DFT results

When the transition state of the gas-phase protolysis Ta(CH3)3Cl2 + CH3CH2OH → Ta(CH3CH2O)(CH3)2Cl2 + CH4 (singlet path) is calculated with ωB97X-D3(BJ), the absolute value of the imaginary frequency is 1262 cm^-1, the r(Ta–H) for the extra bond linking the two reactants is 2.10 angstrom, the Mayer bond index of the additional Ta–H bond joining the two reactants is 0.14 and the net charge of the first reactant fragment from Hirshfeld population analysis is -0.11 e.

We ran rev-vdW-DF2 on the band of the in-plane vibration of H bonded to three Rh (the lower in wavenumber of 2 such; one mode per cell) at the reacting site before the step OMe* + H* → MeOH (earlier: MeOH dissociates at a bond to H) on clean Rh(111) (simulation cell of 1.0 nm²) (remark: not checked against measurements) and found that its out-of-plane IR intensity per cell is 0.1 km/mol.

We ran DD-PBE0 on interstitial H in amorphous In-Sn-Zn-O with an In:Sn:Zn atomic ratio of 1:1:1 (N = 150 atoms, sample 1) (remark: a learned potential made the glass; the activation energy is too high, to judge by measurements on In-Ga-Zn oxides) and found that its percolation threshold energy for long-range hopping above the most stable site, charge state +1 is 1.65 eV.

We ran r2SCAN+rVV10 on one H2 molecule on free-standing monolayer 1H-MoSe2 with a vacancy of one Mo and three of its Se neighbours (cut from the upper face) (at the physisorption minimum on the top side) (remark: the defect has reconstructed, with an atom moved to another site; the molecule can also react with the sheet) and found that its height of its centre of mass above the sheet's mid-plane is 3.36 Å, its in-plane separation between the molecular center of mass (COM) and the center of the defect is 1.96 angstrom, its molecular-axis tilt from the membrane normal is 23 deg, its Bader charge of the molecule is -0.01 e, its nearest H–Mo distance (H in the molecule, Mo in the sheet) is 3.72 angstrom and its nearest H–Se distance (H in the molecule, Se in the sheet) is 3.44 angstrom.

When Rh on Si's site in 4H-SiC (space group P63mc) (4H polytype, charge -2, spin 3/2, on the hexagonal site of Si, about C3v symmetry, nucleus: Si with 4 C at 1.82 to 1.90 Å, 3.07 Å from the atom with the most spin, mean of 6 alike) is calculated with HSE, the net spin within the atom's Voronoi cell is 0.036 electrons and the d-orbital spin population in the atom's PAW sphere is 0.011 electrons.

When Pt_5 cluster on β-Si3N4(10-10) with 4.5 NH2 and 4.5 NH groups per nm² (most stable flat-lying geometry) is calculated with r2SCAN+rVV10 (remark: may include a change of the surface itself; a lower flat form between the capping groups may have been missed; the flat form isn't level), the shortest Pt-Pt bond length in the cluster is 2.40 angstrom, the distance to the nearest surface N atom is 2.13 angstrom, the sum of the Bader charges of the cluster atoms is -0.62 e, the μ_spin(cluster), Hirshfeld is 0.0 μ_B and the adhesion energy relative to the free cluster frozen in its supported geometry (positive = bound) is 7.05 eV.

We ran harmonic transition-state theory on RPBE//rev-vdW-DF2 on the reaction Co(acac)2* → Co(acac)* + acac* on Si-terminated CoSi2(111) precovered with 16.1 Si per nm² (1.49 nm² cell, acac: acetylacetonate) (remark: the barrier may be too high, as the path starts above the reactants' lowest state; the program warned about an electronic state; may be too fast, as any rise to the separated fragments isn't counted; the reactant is unbound in this method, so this means little) and found that its base-10 logarithm of the forward reaction rate constant in s⁻¹ at 200 °C is 6.0, its base-10 logarithm of the forward reaction rate constant in s⁻¹ at 300 °C is 7.3 and its base-10 logarithm of the forward reaction rate constant in s⁻¹ at 400 °C is 8.2.

When the aqueous cleavage of the Zr-N bond of Zr(OH)3-NHZr(OH)3 (a cluster model of the oxidised surface of a nitride of Zr) by HCl (3 further explicit waters, etchant at 1 mol/L, its parts already together, a path on which the metal first binds the new group) is calculated with ωB97M-V/SMD//B3LYP-D4 (remark: this method missed its lab check; the metal has fewer neighbors than in many solids, so may react far more easily than its film; the metal may hold too few waters; ωB97M-V's barriers on metals are below measured ones; forms with a further bridge, which can be much lower, were left out), the gas-phase electronic component of the free-energy barrier at 25 °C is 69.0 kJ/mol, the contribution of implicit solvation to the free energy of activation at 25 °C is -12.7 kJ/mol, the zero-point energy contribution to the Gibbs free energy of activation at 25 °C is -6.7 kJ/mol, the thermal enthalpy contribution to the Gibbs free energy of activation at 25 °C is -0.4 kJ/mol and the entropic contribution (−TΔS‡) to the Gibbs free energy of activation at 25 °C is -1.3 kJ/mol.